Computed values

one Se atom on free-standing monolayer h-BN, four-atom hole around one B (that B and its three neighbours removed)
functional: transition-state theory on HSE06-D3(BJ) on r2SCAN+rVV10 geometries
remark: not checked against measurements; bonds of the sheet break open; only between two bound sites, not for getting free; leaving the opening costs more; rough, by a factor of ten or more; no tunnelling
log10 of the rate of crossing the barrier through the sheet in s⁻¹ (from where it lands, 25 °C): -2.4
log10 of the rate of crossing the barrier through the sheet in s⁻¹ (from where it lands, 400 °C): 5.8

one Ar atom on a free-standing trigonal-prismatic (1H) MoS2 monolayer with one missing S in each face at the closest possible spacing
functional: transition-state theory on rev-vdW-DF2 on r2SCAN+rVV10 geometries
remark: not checked against measurements; bonds of the sheet break open; new bonds form within the sheet; rough, by a factor of ten or more; no tunnelling
log10 of the rate of crossing the barrier through the sheet in s⁻¹ (per opening, from the gas at 1 bar, 25 °C): -98.6
log10 of the rate of crossing the barrier through the sheet in s⁻¹ (per opening, from the gas at 1 bar, 400 °C): -40.4